DFT results

When a sheet of GeBi2Te4 (biaxially strained in plane by +1%) is calculated with GGA-PBEsol, the average nearest-neighbour interatomic distance is 3.005 Å, the separation of the outermost nuclei along the surface normal is 11.00 Å, the shortest Bi–neighbor distance in the first coordination shell is 3.031 Å and the maximum distance from Bi to its first-shell neighbors is 3.226 Å.